| Formula | Symmetry | Functional | Net magnetic moment [μB per atom] |
|---|---|---|---|
| Co2IrTa | P4/mmm | r2SCAN meta-GGA | 0.40 |
| Ac3K3S8U | R-3m | r2SCAN+rVV10 | 0.00 |
| ScY2 | I4/mmm | r2SCAN meta-GGA | 0.22 |
| CuBrCl4 | C2/c | r2SCAN+rVV10 | 0.00 |
| Ag4Ba3Ca2 | C2/m | r2SCAN meta-GGA | 0.06 |
| CsO8RbRu2 | C2/m | r2SCAN meta-GGA | 0.00 |
| Ti4TaCo | Cmmm | r2SCAN meta-GGA | 0.21 |
| IrNa4O8Pd3 | C2/m | r2SCAN meta-GGA | 0.06 |
| V2Mn3Ge2 | R3m | r2SCAN meta-GGA | 0.84 |
| CaMnO3 | Pnma | r2SCAN+U | 0.00 |
| B2FeMnO6 | P-1 | r2SCAN+U | 0.10 |
| CrCsO8Se2 | P-3 | r2SCAN meta-GGA | 0.00 |
| CrGeTi | Pnma | r2SCAN meta-GGA | 0.00 |
| AmGeF7 | P21 | r2SCAN meta-GGA | 0.67 |
| I6LiMnTl2 | P-1 | r2SCAN+U+rVV10 | 0.40 |
| BaRh2 | P63/mmc | r2SCAN meta-GGA | 0.00 |